DFT results

reaction Ru(C2H5)Cp(CO)* → Ru(C2H5)(CO)* + (Cp)* on Ru(0001) | optB88-vdW//rev-vdW-DF2 (remark: the same calculation in rev-vdW-DF2 missed its lab check; DFT didn't follow the whole path) | barrier height from the adsorbed reactant to the transition state 0.51 eV
C2H5* dissociation into CH3* and CH2* on Mo(321) | RPBE//rev-vdW-DF2 | barrier height from the adsorbed reactant to the transition state 1.49 eV